DFT results

crystal	symmetry	case	theory	result
zirconium iron arsenide (Zr6FeAs2)	P31m	Si dopant on an As site, 1-in-6 replacement	mBEEF	density of states within about 0.4 eV of the Fermi level 0.922 states/eV per atom
Ti3CAsN	P-3m1	neutral N-on-As antisite, 48-atom cell	HSE06	density of states within about 0.4 eV of the Fermi level 0.286 states/eV per atom
scandium zirconium nitride (ScZr5N6)	C2/m	-	HISS	density of states within about 0.4 eV of the Fermi level 0.229 states/eV per atom
intermetallic CrIrAl2	Fm-3m	-	HISS	density of states within about 0.4 eV of the Fermi level 0.230 states/eV per atom; spin polarisation near the Fermi level 59.22 %; largest spin moment on one atom 3.594 μB